Computed values

We ran DFT-r2SCAN on Ti at the Al Σ3 (112)[1-10] symmetric tilt GB (fcc) (area per solute atom of 0.78 nm²) (remark: not checked against measurements; may depend on the cell's size) and found that its segregation energy to the free surface, referenced to a substitutional solute in bulk Al, most favourable site on either fracture surface (negative favours segregation) is 0.21 eV.